First-principles data

Si(100)-(2×1) with one OH and one H on each dimer, all OH on the same side of the dimer row, etch step (*Si)2(*SiH)Si(OH) + HF(g) + HF(g) → (*Si)2(*SiH)SiF + HF(g) + H2O(g) (HF replacing OH, with a second HF as the proton's relay), 1.18 nm² surface cell | rev-vdW-DF2//r2SCAN+rVV10 (remark: r2SCAN+rVV10 missed its lab check on barriers; a barrierless path may exist; a higher saddle may lie on the way; the saddle covers only a later part of the step) | intrinsic activation energy (relative to the adsorbed reactant): 0.52 eV | TS energy relative to separated reactants: -0.63 eV | overall activation barrier including product desorption (maximum energy increase from any state to a subsequent one): 0.82 eV
low-density amorphous InGaZnO4 (5.24 g/cm³), O atom (bonded to 2 In and 1 Ga; 3.54 Å from the defect) at an O vacancy holding two H (charge +2; as one H on metal and a hydroxyl; the missing O was bonded to 2 Ga and 2 Zn; nearest metals Ga at 1.8 Å, Ga at 1.9 Å, Zn at 2.6 Å, Zn at 3.4 Å and Zn at 3.6 Å) | LAK on r2SCAN geometries (remark: such values missed their lab check; a learned potential made the glass; includes a lasting rearrangement of the glass) | electric quadrupole coupling constant C_Q of the O-17 nucleus: 5.16 MHz
a 3-atom Pd cluster on Ru(0001), with a quarter layer of O in hcp hollows (2×2), lowest form found, unreacted with the surface | RPBE (remark: the same calculation in r2SCAN+rVV10 missed its lab check; rests on an intact structure that is metastable against reacting with the surface; this method wrongly makes the bulk metal magnetic) | ΔE per atom relative to bulk metal: 0.42 eV
wurtzite Al0.75Sc0.25N alloyed with Ga at 8.33% of the cation sites, (0001) film, εxx = εyy = -3%, single SQS cell (Al32Sc12Ga4N48) | r2SCAN (remark: not checked against measurements) | static dielectric tensor component ε11 = ε22 at constant strain (3 ∥ c): 8.93 | static dielectric constant parallel to c at constant strain, ε∥^S: 10.69
hydrogenated a-SiC containing 42 atom % H (Si40C44H60 supercell), reaction Si-Si + H2 → Si-H + H-Si of one molecule with one Si-Si bond, at one 2.41 Å bond picked as typical, with the attacked Si bonded to 3 C and 1 Si, and the leaving Si to 3 C and 1 Si at angles of 100°, 104° and 118° to the bond, in the product | r2SCAN+rVV10 (remark: the glass is a bond-switching model) | Bader charge on the attacked Si atom: 2.70 e | net Bader charge on the departing Si: 2.72 e | Bader charge on the attacking H atom of the molecule: -0.69 e | net Bader charge on the transferring H: -0.69 e
electron-induced loss of a singly charged chlorine cation from gas-phase RhClBr leaving neutral RhBr and 2 free electrons | B2GP-PLYP-D3(BJ)//ωB97X-D3(BJ) (remark: not checked against measurements) | thermodynamic threshold (T = 0 K): 15.79 eV
CH3C(CH)NC(ads) → CH3C(C)NC(ads) + H(ads) on the Ni(111) surface | rev-vdW-DF2 | stretched C-H bond length in the TS geometry (bond breaking): 1.53 Å | magnitude of the TS imaginary frequency with the slab atoms held fixed: 824 cm-1 | net atomic Bader charges summed over the adsorbate in the transition state: -0.78 e | ZPE(TS) − ZPE(reactant state): -0.14 eV
gas-phase reaction SiHCl3 → SiHCl2 + Cl | PBE0-D3(BJ) | Si-Cl bond distance to the departing ligand in the reactant complex: 2.030 Å | Wiberg-Mayer bond order to the leaving group (total): 0.91 | relaxed force constant of the bond that breaks: 300 N/m | Bader fragment charge of the leaving ligand before dissociation: -0.75 e | bond snapping energy (electronic, unrelaxed fragments): 458 kJ/mol
CF3COOH on NH2/NH-covered amorphous Si3N4 (4.3 and 4.3 per nm², respectively), coverage 0.86 per nm², reacted: split into C2O2F3 (on Si) and H (on N), 1 O-H bond opened | r2SCAN+rVV10 (remark: not checked against measurements; one small patch, and a learned potential made the glass; the surface is metastable, as it has a lower form; other products may be lower) | reactive chemisorption energy, gas-phase reference (negative = exothermic): -2.60 eV
bilayer 3R-MoS2 with stacking sequence AbA-BcB from bottom to top, εxx = εyy = -2%, atomic planes listed from the bottom, A/B/C for anions and a/b/c for cations | optB86b-vdW (remark: not checked against measurements) | Δφ (electrostatic potential in vacuum, above minus below): -52.0 mV | interlayer C-mode frequency (rigid-layer approximation): 21.4 cm-1 | interlayer breathing mode frequency in the rigid-layer approximation: 35.7 cm-1 | energy difference between the two topmost valence bands at K: 56 meV | interlayer electrostatic potential difference (top minus bottom, averaged over each layer's atoms): -49.7 mV
hydroxylated monoclinic ZrO2(-111), with 4.5 bridging OH per nm², reaction [C4H8O]H* + Ru(EtCp)2 → [C4H8O]Ru(EtCp)* + EtCpH (Ru(EtCp)2 = bis(ethylcyclopentadienyl)ruthenium) at a full inhibitor layer of butanal (bound by butanal + H* → C4H9O*; 3.0 per nm²), 1.33 nm² cell | rev-vdW-DF2//r2SCAN+rVV10 (remark: not checked against measurements) | final-state energy with products adsorbed, relative to reactants at infinite separation: 1.19 eV
NbC (niobium carbide) (Fm-3m, cubic), vacancy-assisted Al migration, substitutional on the C site, paired with V_C | PBEsol on r2SCAN geometries (remark: not checked against measurements; the ideal crystal is unstable in this method) | solute–vacancy binding energy (positive = attractive): -0.09 eV